Simulation summary

At the r2SCAN level, Al<sub>2</sub>Se<sub>5</sub> (#87) (-1% uniaxial strain along [100]) (remark: without LO-TO splitting) shows an ω<sub>max</sub>(Γ) of 415 cm⁻¹.
At the r2SCAN level, ZnHgS<sub>2</sub> (#31) (+1.5% biaxial strain in the (001) plane) (remark: without LO-TO splitting) shows an ω<sub>max</sub>(Γ) of 317 cm⁻¹.
At the HSE06 level, NiSnO<sub>2</sub> (#194) (remark: not the ground state) shows a calculated electronic band gap of 0.0 eV.
According to r2SCAN, Ti<sub>2</sub>Ru<sub>3</sub>Al (#123) has a lattice constant a of 3.046 Å, a c lattice constant of 9.078 Å, a volumetric mass density of 8.399 g/cm^3 and an average distance from each atom to its closest neighbor of 2.622 Å.